Calculated properties

Task: estimate the DFT (r2SCAN) result for a neutral vacant Ga site (site 3 of 3) in indium gallium phosphide (InGa5P6) (space group Cm) (relative to the pure elements, supercell of 36 atoms) (remark: doubtful: it includes the strain energy of another functional's geometry).
Answer: formation enthalpy 4.84 eV

Task: estimate the DFT (PBEsol) result for the (11-20) surface of AlCu intermetallic (space group R-3m) (film 4.1 angstroms in thickness).
Answer: vacuum work function 4.58 eV

Task: estimate the PET-MAD-S 1.6+D3(BJ) (machine-learned potential) result for cadmium zinc selenide (CdZn4Se5) (space group R3m).
Answer: mean atomic volume 23.5 Å³/atom

Q: What does PBE+D3 give for Zn substituting for Cu (site 2 of 2) in Cu3AsSe4 (space group I-42m) (8.33% Zn)?
A: The density of states within about 0.4 eV of the Fermi energy is 0.417 states/eV per atom.

Task: estimate the PET-OMat-S (machine-learned potential) result for a neutral vacant Te site in antifluorite rubidium telluride (Te-rich case, periodic cell with 24 atoms).
Answer: formation enthalpy 3.68 eV

Task: estimate the hybrid DFT (HSE06) result for the (110) surface of tetragonal lanthanum vanadate (space group I4_1/amd) (film 10.5 angstroms in thickness).
Answer: conduction band minimum below the vacuum level 3.74 eV

Task: estimate the DFT-LDA result for the (100) surface of Fe2GeSi (space group P2_1) (film 4.6 angstroms in thickness).
Answer: calculated band-gap energy 0.00 eV

Task: estimate the MACE-MPA-0+D3(BJ) (machine-learned potential) result for KNaTaNbO6 (space group R3m).
Answer: E_form -2.74 eV per atom

Q: What does r2SCAN+D3(BJ)-ATM give for C replacing N (next to 6 Zr) in hafnium zirconium nitride (Hf3Zr4N7) (space group P-1) (1/14 substitution)?
A: The density of states within about 0.4 eV of the Fermi energy is 0.298 states/eV per atom.

Q: What does optB86b-vdW give for TaTi2NbO8 (space group Pmmm) (remark: doubtful: it includes the strain energy of another functional's geometry)?
A: The E_form is -3.01 eV per atom.

Q: What does DFT (PBE) give for the (110) surface of MnFeNi2 intermetallic (space group Pmmm) (film 6.3 angstroms in thickness)?
A: The specific surface energy is 1.87 J/m^2.

Q: What does PW91 give for a (100)-oriented film of Pt2GeSi (film thickness ca. 8 Å, Miller indices {110} referred to the underlying tetragonal lattice)?
A: The density of states within about 0.2 eV of the Fermi energy is 0.288 states/eV per atom.

Task: estimate the WC result for the (001) surface of rock-salt barium selenide (film 16.4 angstroms in thickness).
Answer: IP 4.30 eV
When BaSe (cubic, Fm-3m) is measured, the ionisation energy is 4.7 eV (298 K, photoelectric threshold).

Q: What does DFT (PBEsol) give for a neutral vacant Al site in Cu3Al intermetallic (space group Pmmm) (Al-rich case, periodic cell with 32 atoms)?
A: The formation enthalpy is 1.69 eV.

Q: What does PBE+D3(BJ) give for a sheet of As2Te3 (space group C2/m) (3 layers)?
A: The calculated E_g (direct) is 0.551 eV.
Experimentally, bulk As2Te3 (C2/m) has a band gap of 1.0 eV (298 K).

Q: What does WC give for the (100) surface of KCuMnS2 (space group I-4m2) (5.8 Å film)?
A: The vacuum work function is 3.64 eV.